Calculated properties

At the r2SCAN+U shifted to the HSE06 gap level, tetragonal Ga1 Mn2 O4 (P4122, tetragonal) shows a RI (long-wavelength limit) of 2.04, an ε_inf of 4.15, a n(589 nm) of 2.11, a birefringence in the long-wavelength limit of 0.175, a Δn at 589 nm of 0.215 and an Abbe's number of 15.

According to r2SCAN+rVV10 shifted to the HSE06 gap, tetragonal Au1 Br2 K3 (I4/mmm, tetragonal) has a RI (long-wavelength limit) of 1.82, an ε_inf of 3.31, a n(589 nm) of 1.90, a birefringence in the long-wavelength limit of 0.025, a Δn at 589 nm of 0.047 and an Abbe's number of 13.

According to r2SCAN shifted to the HSE06 gap, RbKZrF6 (P-31c) has a RI (long-wavelength limit) of 1.39, an ε_inf of 1.94, a n(589 nm) of 1.40, a birefringence in the long-wavelength limit of 0.016, a Δn at 589 nm of 0.016 and an Abbe's number of 83.

At the r2SCAN shifted to the HSE06 gap level, tetragonal Cu3 La1 O6 Sr2 (P4/mmm, tetragonal) shows a RI (long-wavelength limit) of 2.20, an ε_inf of 4.84, a n(589 nm) of 2.34, a birefringence in the long-wavelength limit of 0.286, a Δn at 589 nm of 0.396 and a direct absorption onset at α = 1 μm⁻¹ of 2.91 eV.

According to r2SCAN+rVV10 shifted to the HSE06 gap, rhombohedral Br2 H1 Sc1 (R3m, rhombohedral) has a RI (long-wavelength limit) of 2.25, an ε_inf of 5.08, a n(589 nm) of 2.36, a birefringence in the long-wavelength limit of 0.118, a Δn at 589 nm of 0.160 and an Abbe's number of 16.

At the r2SCAN+U shifted to the HSE06 gap level, triclinic Cr1 F8 Pb2 Sr1 (P-1, triclinic) shows a RI (long-wavelength limit) of 1.66, an ε_inf of 2.76, a n(589 nm) of 1.68, a birefringence in the long-wavelength limit of 0.009, a Δn at 589 nm of 0.009 and an Abbe's number of 42.

At the r2SCAN+rVV10 shifted to the HSE06 gap level, orthorhombic Ce1 Cs1 Se4 Si1 (P212121, orthorhombic) shows a RI (long-wavelength limit) of 2.12, an ε_inf of 4.48, a n(589 nm) of 2.18, a birefringence in the long-wavelength limit of 0.069, a Δn at 589 nm of 0.084 and an Abbe's number of 25.

According to r2SCAN+rVV10 shifted to the HSE06 gap, triclinic Au1 P1 Se4 (P-1, triclinic) has a RI (long-wavelength limit) of 2.78, an ε_inf of 7.73, a n(589 nm) of 3.43, a birefringence in the long-wavelength limit of 0.733, a Δn at 589 nm of 1.481 and a direct absorption onset at α = 1 μm⁻¹ of 1.89 eV.

At the r2SCAN+rVV10 shifted to the HSE06 gap level, BaCu2Te2Se6 (P-1) shows a RI (long-wavelength limit) of 4.83, an ε_inf of 23.4, a n(589 nm) of 3.34, a birefringence in the long-wavelength limit of 3.212, a Δn at 589 nm of 2.594 and a direct absorption onset at α = 1 μm⁻¹ of 0.56 eV.

According to r2SCAN shifted to the HSE06 gap, RbMgRhF6 (Imma) has a RI (long-wavelength limit) of 1.54, an ε_inf of 2.37, a n(589 nm) of 1.56, a birefringence in the long-wavelength limit of 0.065, a Δn at 589 nm of 0.087 and an Abbe's number of 33.

At the r2SCAN+rVV10 shifted to the HSE06 gap level, Sr4Te3Se (P2/c) shows a RI (long-wavelength limit) of 2.30, an ε_inf of 5.29, a n(589 nm) of 2.46, a birefringence in the long-wavelength limit of 0.002, a Δn at 589 nm of 0.001 and a direct absorption onset at α = 1 μm⁻¹ of 3.21 eV.

According to r2SCAN shifted to the HSE06 gap, mückeite (BiCuNiS3) has a RI (long-wavelength limit) of 3.84, an ε_inf of 14.8, a n(589 nm) of 4.28, a birefringence in the long-wavelength limit of 0.238, a Δn at 589 nm of 0.976 and a direct absorption onset at α = 1 μm⁻¹ of 1.47 eV.